Computed values

Co1 Ge1 Ni1 Si1 (Pmc21, no. 26), (010)-oriented surface, slab thickness = 5.7 Å
functional: DFT-PBE
remark: doubtful: it includes the strain energy of another functional's geometry
surface energy per unit area: 2.18 J/m2

Al1 Ga1 S3 (C2/m, no. 12), (100)-oriented surface, slab thickness = 15.1 Å
functional: DFT-PBEsol
surface energy per unit area: 0.15 J/m2

Nb1 O4 Ti1 (I-4m2, no. 119), (100)-oriented surface, slab thickness = 7.8 Å
functional: PET-OMat-S (machine-learned potential)
surface energy per unit area: 0.60 J/m2

wurtzite indium antimonide (P63mc, no. 186), (10-10)-oriented surface, slab thickness = 3.9 Å
functional: DFT (LDA)
surface energy per unit area: 0.42 J/m2

orthorhombic lanthanum scandate, (001)-oriented surface, slab thickness = 5.6 Å
functional: r2SCAN+D3(BJ)-ATM
surface energy per unit area: 1.45 J/m2

Co1 Cu2 Ti1 (P4mm, no. 99), (110)-oriented surface, slab thickness = 4.3 Å
functional: DFT-r2SCAN
remark: doubtful: it includes the strain energy of another functional's geometry
surface energy per unit area: 1.73 J/m2

Co1 Ni1 Pt1 (P3m1, no. 156), (11-20)-oriented surface, slab thickness = 4.0 Å
functional: DFT-PBE
surface energy per unit area: 2.02 J/m2

palladium (Pd) (Fm-3m, no. 225), (111)-oriented surface, slab thickness = 18.2 Å
functional: DFT-r2SCAN
remark: doubtful: it includes the strain energy of another functional's geometry
surface energy per unit area: 1.47 J/m2
experiment: Pd (fcc, Fm-3m): mean surface energy 2.1 J/m²

Hf4CN (Cmmm), (010) surface, 15.2 Å film
functional: r2SCAN+rVV10
remark: doubtful: it includes the strain energy of another functional's geometry
surface energy per unit area: 2.57 J/m2

magnesium germanium phosphide (MgGeP2) (I-42d, no. 122), (110)-oriented surface, slab thickness = 8.2 Å
functional: CHGNet 0.3.0 (machine-learned potential)
surface energy per unit area: 0.52 J/m2

fluorite-type nickel disilicide, (110)-oriented surface, slab thickness = 5.8 Å
functional: DFT-PBE
surface energy per unit area: 1.26 J/m2

Cu1 I1 In1 P1 (R3m, no. 160), (11-20)-oriented surface, slab thickness = 18.6 Å
functional: DFT-PBE
remark: doubtful: it includes the strain energy of another functional's geometry
surface energy per unit area: 0.34 J/m2

WC-type niobium nitride, (11-20)-oriented surface, slab thickness = 14.8 Å
functional: PW91
remark: doubtful: it includes the strain energy of another functional's geometry
surface energy per unit area: 2.85 J/m2

Nb1 O5 V1 (Pmn21, no. 31), (100)-oriented surface, slab thickness = 3.7 Å
functional: DFT-PBE
surface energy per unit area: 0.42 J/m2

Pd1 Ti1 Zn2 (P4/mmm, no. 123), (110)-oriented surface, slab thickness = 8.5 Å
functional: DFT-PBE
remark: doubtful: it includes the strain energy of another functional's geometry
surface energy per unit area: 1.30 J/m2

ordered PtGe0.5Si0.5 (Pmma, no. 51), (100)-oriented surface, slab thickness = 7.4 Å
functional: rev-vdW-DF2
remark: doubtful: it includes the strain energy of another functional's geometry
surface energy per unit area: 0.91 J/m2